DFT results

Crystal & Space group & Method & Result \\
\hline
Ag$_{3}$Zn & P6$_{3}$/mmc & r2SCAN & density ρ 9.81 g/cm^3; atomisation energy per atom 2.53 eV/atom; DOS at E$_{F}$ 0.239 per eV per atom \\
Li$_{5}$N$_{3}$Zn$_{2}$ & R3m & HSE06 & calculated direct band gap 1.57 eV \\